Simulation summary

| crystal | space group | case | observed | method | remark | result |
|---|---|---|---|---|---|---|
| tetragonal ordered Sn0.5Ge0.5As | I-42d | - | - | PET-OMat-S (machine-learned potential) | doubtful: it relaxed to a cell whose proportions differ from the given one's by over 8% | lowest optical phonon at the zone centre (negative if imaginary) 47.53 cm⁻¹ |
| monoclinic IrCoTi8 | P2_1/m | +0.75% [001]/[100] shear strain | - | PET-MAD-S 1.6 (machine-learned potential) | - | energy relative to the unstrained cell 0.158 meV/atom; shear stress 0.414 GPa |
| monoclinic In4P2BiSb | Pm | Pm chemical order, 50% hetero-pairs | - | PBEsol | - | volume 30.5 Å³ per atom |
| TaP | P-6m2 | - | - | N12-SX | - | volume 15.7 Å³ per atom |
| trigonal PtAgKF6 | P312 | biaxially strained by -2% in the (0001) plane | - | r2SCAN | - | median energy of the optical transitions 7.809 eV; energy relative to the unstrained cell 2.400 meV/atom; mean in-plane stress, positive in tension -1.086 GPa |
| L21 InNi2U | - | biaxially strained by +1.2% in the (001) plane | - | r2SCAN | - | density of states within about 0.2 eV of the Fermi level 1.428 states/eV per atom; mean Fermi velocity 1.903 10⁵ m/s; energy relative to the unstrained cell 3.691 meV/atom; mean in-plane stress, positive in tension 2.924 GPa |
| orthorhombic PtPd2Y3Li3Si3 | Imm2 | - | - | r2SCAN | - | volume 16.6 Å³ per atom |
| tetragonal ordered In2CS0.5Se0.5 | I-4 | - | - | PET-OMat-S+D3(BJ) (machine-learned potential) | - | elastic constant C44 50.71 GPa; Poisson's ratio (Hill average) 0.299; longitudinal speed of sound in a polycrystal 4.633 km/s; transverse speed of sound in a polycrystal 2.482 km/s; elastic Debye temperature 297.4 K |
| tetragonal Pt9FeCr2 | P4/mmm | - | - | BEEF-vdW | - | formation energy -0.22 eV per atom |
| monoclinic BeP2 (beryllium diphosphide) | P2_1/c | biaxially strained by -0.5% in the (010) plane | - | TASK | - | theoretical smallest direct gap 1.438 eV |
| GaSb3S2Se2Te2 | Cm | - | - | r2SCAN+D3(BJ) | - | density 5.580 g/cm³; mean distance to the nearest neighbour 2.654 Å; lattice constant a 19.50 Å; lattice constant b 3.980 Å; lattice constant c 7.011 Å; β of the conventional cell 93.88 ° |
| orthorhombic B4BiAsSb2 | Amm2 | - | - | HSE06 | - | theoretical band gap 1.10 eV |
| rhombohedral Cu3LiNa2Ge6 | R32 | - | - | r2SCAN+rVV10 | - | theoretical band gap 0.00 eV |
| PbCaSn2O6 | P4/mmm | - | - | DD-r2SCANH | - | theoretical smallest direct gap 4.258 eV |
| triclinic C4H4Cl2 | P-1 | - | - | vdW-DF-cx | - | hole mass (harmonic mean over directions) 3.575 m_e |
| tetragonal ordered FeIn0.2Al0.8 | P4/mmm | - | - | PBEsol | - | net magnetic moment 0.55 μB per atom |
| layered perovskite NiRb2F4 | - | uud spin arrangement | - | r2SCAN | - | largest spin moment on one atom 1.780 μB; energy relative to the parallel start 0.008 meV per Ni atom |
| Sn3Pb4SeTe6 | C2/m | - | - | TPSS | doubtful: it includes the strain energy of another functional's geometry | formation energy -0.39 eV per atom |
| cubic Co3Nb | Fm-3m | fixed NbCu3 cell | - | PBEsol | - | density of states within about 0.2 eV of the Fermi level 2.526 states/eV per atom; mean Fermi velocity 1.384 10⁵ m/s; spin polarisation near the Fermi level -61.86 %; elastic constant C11 48.47 GPa; elastic constant C12 181.9 GPa; elastic constant C44 52.78 GPa |
| orthorhombic ordered Sr2InHg3Sn1.5Ge2.5 | Fmm2 | - | - | r2SCAN+SOC | - | density of states within about 0.4 eV of the Fermi level 0.260 states/eV per atom |
| orthorhombic Ti2ZrBa3O9 | Amm2 | at a pressure of 6 GPa | - | rigid-ion Morse (force field) | - | volume 13.0 Å³ per atom |
| hexagonal Cu6PdGe | P-6m2 | - | - | SevenNet-l3i5 (machine-learned potential) | - | bulk modulus 145 GPa |
| triclinic ordered Mg0.25Cd0.25Hg0.5Se | P-1 | biaxially strained by -1.2% in the (010) plane | - | r2SCAN | - | lattice constant a 4.568 Å; lattice constant b 7.118 Å; lattice constant c 13.29 Å; density 6.695 g/cm³; mean distance to the nearest neighbour 2.529 Å; shortest distance from Hg to its first shell of neighbours 2.496 Å |
| orthorhombic VMgO3 | Cmcm | biaxially strained by +2.4% in the (100) plane | - | CAM-B3LYP | - | net magnetic moment 0.20 μB per atom |
| K3AlF6 | Fm-3m | -1% biaxial strain in the (001) plane | - | TASK | - | theoretical band gap 10.44 eV |
| BaSrZrTiO6 | F-43m | +4.5% uniaxial strain along [001] | - | PBEsol+U | - | energy relative to the unstrained cell 20.69 meV/atom; uniaxial stress, positive in tension 10.52 GPa |
| Mn2N | Pbcn | spins ferromagnetic | Mn2N (ξ-Fe2N type, Pbcn): ordered moment = 1.4 μB (for Mn, 230 K, neutron diffraction) | r2SCAN | - | density of states within about 0.4 eV of the Fermi level 0.474 states/eV per atom; spin polarisation near the Fermi level -3.93 %; largest spin moment on one atom 2.678 μB |
| monoclinic ordered LiSn0.5Ge0.5S2 | Cm | biaxially strained by -1.5% in the (100) plane | - | HSE06 | - | theoretical band gap 2.73 eV |
| InGa6Sb5As2 | R3m | +3% biaxial strain in the (0001) plane, other dimensions held | - | r2SCAN | - | density of states within about 0.4 eV of the Fermi level 0.058 states/eV per atom; energy relative to the unstrained cell 19.70 meV/atom; mean in-plane stress, positive in tension 3.596 GPa |
| cubic In3MgRh | Pm-3m | - | - | r2SCAN | - | formation energy -0.07 eV per atom |
| monoclinic Cu4AuAg | C2/m | -1.5% [010] uniaxial strain | - | LDA | - | theoretical band gap 0.00 eV |
| rhombohedral Co3RuMoTi | R3m | - | - | PET-OMat-S (machine-learned potential) | - | lowest optical phonon at the zone centre (negative if imaginary) -81.01 cm⁻¹ |